Calculated properties

| formula | symmetry | system | functional | result |
|---|---|---|---|---|
| Mg2GeTa2O9 | No. 161 | - | hybrid DFT (HSE06) | theoretical E_gap 4.9 eV |
| RbBa2Al5Si3O16 | P1 | (100) surface | DFT (r2SCAN) | γ_surf 1.3 J/m^2 |
| KBaHfTaO6 | No. 216 | - | DFT (r2SCAN) | mass density 7.66 g/cm^3; energy relative to competing phases -12 meV atom⁻¹; E_coh 6.73 eV per atom |
| Mo2Si(111) | No. 140 | - | DFT (r2SCAN) | γ_surf 2.6 J/m^2 |
| LiAlW4Si7N16 | No. 166 | - | DFT (r2SCAN) | mass density 6.50 g/cm^3; energy relative to competing phases 20 meV atom⁻¹; E_coh 6.16 eV per atom |
| Pt2GeP2S | Pc | temperature: 300 | hybrid DFT (HSE06) | phonon thermal conductivity in the direction of highest conductivity at room temperature from HSE06 Boltzmann transport calculations 46.54 W/m-K; κ_L,avg (300 K, isotopically pure, BTE, HSE06) 46.16 W/m-K; 4-phonon scattering normalised by total scattering for heat-transporting modes at room temperature (phonon Boltzmann equation, HSE06 hybrid DFT) 2.7 %; MFP below which phonons contribute 50% of κ_lat at room temperature (HSE06, BTE) 262.4 nm; lattice thermal conductivity along the a axis at room temperature from the Boltzmann transport equation with HSE06 43.14 W/m-K; κ_ph,b (300 K, HSE06 BTE) 43.20 W/m-K |
| GaAl3N4 | P-43m | temperature: 300, grain: 20 | Boltzmann equation in PET-MAD, on a structure that the potential relaxed and DFT didn't | mean LTC at room temperature (phonon Boltzmann equation, machine-learned force field) 119.24 W/m-K; maximum directional lattice thermal conductivity κ_lat at room temperature (BTE with MLIP force constants) 119.24 W/m-K; LTC in the most thermally resistive direction at room temperature from the phonon Boltzmann equation with MLIP force constants 119.24 W/m-K; ratio of κ_L along the most conductive direction to that along the least conductive at room temperature (Boltzmann transport, ML interatomic potential) 1.00; isotropic average of κ_l at room temperature in the absence of isotopic disorder (MLFF-based Boltzmann transport calculation) 124.90 W/m-K; mode-averaged relative phonon linewidth ⟨Γ/ω⟩ (MLFF + BTE, 300 K) 0.25 % |
| Ba8Bi10O27 | No. 148 | - | DFT (r2SCAN) | ΔE_f -1.8 eV per atom |
| CsKSn2O3 | R-3m | - | r2SCAN+rVV10 | net magnetic moment μ 0.0 μB/atom |
| KMg2BiSe(010) | No. 63 | - | r2SCAN+rVV10 | ionization potential (IP) 3.0 eV |
| 4H-SnSe2 | No. 186 | - | r2SCAN+rVV10 | modulus of rigidity 20 GPa; tensile modulus 50 GPa |
| Ir5Sn6Bi | I4mm | - | DFT (r2SCAN) | cell volume per atom 20 Å³/atom |
| KBaPb2Hf2TiTaS12 | No. 6 | gap: G0W0, wavelength: 248, period: 100, width: 30, height: 150 | Meep, on r2SCAN with the gap of G₀W₀@r2SCAN | extinction ratio of the wire-grid polariser at a wavelength of 248 nm 50.5 dB; pass-axis transmittance of the wire grid at 248 nm 41 % |
| InSnBi(11-24) | No. 194 | - | r2SCAN+rVV10 | E_vac − E_F 4.1 eV |
| ScSb3Te6 | No. 166 | - | DD-r2SCANH with spin-orbit coupling | theoretical E_gap 0.8 eV |
| GeOsS | No. 19 | carriers: electrons | hybrid DFT (HSE06) | minimum vertical separation between the two lowest conduction bands near the CBM (HSE06, up to 5 eV) 0.02 eV |